ωB97M-V//ωB97X-D3(BJ) run on gaseous IrCp(thf), name: (cyclopentadienyl)(tetrahydrofuran)iridium (remark: a ground state's spin is unsure) finished: Ir 6s weight in the excess-electron MO of the fragmented anion = 76 %, C 2p weight in the excess-electron MO of the fragmented anion = 4 %, excess-electron MO character beyond the occupied free-atom AO shells in the dissociated anion = 14 %, square root of the mean-square radius of the fragmented anion's excess-electron orbital = 2.1 Å